Computed values

formula, symmetry, functional, result
C17H14O, P-1, r2SCAN+rVV10, ⟨V_Bader⟩(C) 10.6 Å3; ⟨V_Bader⟩(H) 6.5 Å3; ⟨V_Bader⟩(O) 17.8 Å3
Chevrel-type CdMo6Se8, -, DFT (r2SCAN), ⟨V_Bader⟩(Cd) 20.2 Å3; ⟨V_Bader⟩(Mo) 14.1 Å3; ⟨V_Bader⟩(Se) 26.3 Å3
Au1 Th1, "Cmcm, orthorhombic", DFT (r2SCAN), ⟨V_Bader⟩(Th) 25.0 Å3; ⟨V_Bader⟩(Au) 27.7 Å3
Al2 Pd1 Zr6, "P-62m, hexagonal", DFT (r2SCAN), ⟨V_Bader⟩(Zr) 18.9 Å3; ⟨V_Bader⟩(Pd) 25.4 Å3; ⟨V_Bader⟩(Al) 24.6 Å3
Cl6 K3 Tl1, "P21/c, monoclinic", r2SCAN+rVV10, ⟨V_Bader⟩(K) 21.3 Å3; ⟨V_Bader⟩(Tl) 17.5 Å3; ⟨V_Bader⟩(Cl) 35.3 Å3
Ca2 Cu6 La1, "P6/mmm, hexagonal", DFT (r2SCAN), ⟨V_Bader⟩(Ca) 14.3 Å3; ⟨V_Bader⟩(La) 22.6 Å3; ⟨V_Bader⟩(Cu) 21.3 Å3
Mo1 O6 Sr3, "R-3, rhombohedral", DFT (r2SCAN), ⟨V_Bader⟩(Sr) 17.5 Å3; ⟨V_Bader⟩(Mo) 8.6 Å3; ⟨V_Bader⟩(O) 16.4 Å3
Al2 Se4 Sn1, "Cccm, orthorhombic", r2SCAN+rVV10, ⟨V_Bader⟩(Al) 6.0 Å3; ⟨V_Bader⟩(Sn) 24.7 Å3; ⟨V_Bader⟩(Se) 34.8 Å3
C11H12ClFN2O2, "P-1, triclinic", r2SCAN+rVV10, ⟨V_Bader⟩(C) 8.5 Å3; ⟨V_Bader⟩(H) 5.6 Å3; ⟨V_Bader⟩(O) 18.1 Å3; ⟨V_Bader⟩(N) 14.9 Å3; ⟨V_Bader⟩(Cl) 29.0 Å3; ⟨V_Bader⟩(F) 14.4 Å3
Cu3 Ge1 Zn1, "R-3m, rhombohedral", DFT (r2SCAN), ⟨V_Bader⟩(Cu) 12.3 Å3; ⟨V_Bader⟩(Zn) 14.3 Å3; ⟨V_Bader⟩(Ge) 18.2 Å3
SnP2O7 (tin(IV) pyrophosphate), "P21/c, monoclinic", DFT (r2SCAN), ⟨V_Bader⟩(Sn) 9.4 Å3; ⟨V_Bader⟩(P) 2.8 Å3; ⟨V_Bader⟩(O) 16.3 Å3
C2 Co1 Dy1, "Amm2, orthorhombic", DFT (r2SCAN), ⟨V_Bader⟩(Dy) 14.2 Å3; ⟨V_Bader⟩(Co) 12.2 Å3; ⟨V_Bader⟩(C) 10.5 Å3